Calculated properties

Compound	Space group	Theory	Remark	Mixing enthalpy with respect to Fm-3m Sr3In and Fm-3m La3In [meV per atom]
cubic SrLa2In	Fm-3m	PBE	doubtful: the cell and its end members may not have kept one structure	29.75